Simulation summary

Task: estimate the r²SCAN result for MnPd<sub>6</sub>Pt (Fm-3m, no. 225).
Answer: N(E<sub>F</sub>) including spin-orbit coupling 0.96 per eV per atom

Task: estimate the r2SCAN+rVV10 result for Sc5PTe5 (C2/m).
Answer: N(E<sub>F</sub>) including spin-orbit coupling 0.45 per eV per atom

Q: What does r²SCAN give for Y7Hf (Fm-3m)?
A: The N(E<sub>F</sub>) including spin-orbit coupling is 1.23 per eV per atom and the spin-orbit-corrected cohesive energy E<sub>coh</sub> is 4.17 eV atom⁻¹.

Q: What does r²SCAN give for Ti3Ir2PdGaAl2 (Amm2)?
A: The N(E<sub>F</sub>) including spin-orbit coupling is 0.23 per eV per atom.

Task: estimate the r²SCAN result for Li4Mg2PbSn (P-4m2).
Answer: N(E<sub>F</sub>) including spin-orbit coupling 0.07 per eV per atom

Task: estimate the r²SCAN result for Ca8AgSn2 (C2/m).
Answer: N(E<sub>F</sub>) including spin-orbit coupling 0.49 per eV per atom

Task: estimate the r²SCAN result for La<sub>3</sub>Ni<sub>2</sub>Pt<sub>13</sub> (P6/mmm, no. 191).
Answer: N(E<sub>F</sub>) including spin-orbit coupling 0.69 per eV per atom and spin-orbit-corrected cohesive energy E<sub>coh</sub> 5.64 eV atom⁻¹

Task: estimate the r²SCAN result for Y6AuZn2 (Immm).
Answer: N(E<sub>F</sub>) including spin-orbit coupling 0.85 per eV per atom

Task: estimate the r²SCAN result for Ta<sub>3</sub>MoS<sub>6</sub> (P6<sub>3</sub>22, no. 182).
Answer: N(E<sub>F</sub>) including spin-orbit coupling 0.11 per eV per atom

Q: What does r²SCAN give for YIr<sub>2</sub>B (P6<sub>2</sub>22, no. 180)?
A: The N(E<sub>F</sub>) including spin-orbit coupling is 0.54 per eV per atom and the spin-orbit-corrected cohesive energy E<sub>coh</sub> is 6.50 eV atom⁻¹.

Task: estimate the r²SCAN result for Ca<sub>2</sub>AuSn (Amm2, no. 38).
Answer: N(E<sub>F</sub>) including spin-orbit coupling 0.36 per eV per atom

Task: estimate the r²SCAN result for Mn<sub>2</sub>Rh<sub>9</sub>Ir (P4/mmm, no. 123).
Answer: N(E<sub>F</sub>) including spin-orbit coupling 0.99 per eV per atom and spin-orbit-corrected cohesive energy E<sub>coh</sub> 5.17 eV atom⁻¹